[DFT (r2SCAN)] Ti2SiGe in P2/m, biaxially strained by +3% in the (001) plane: density of states within about 0.2 eV of the Fermi energy = 0.517 states/eV per atom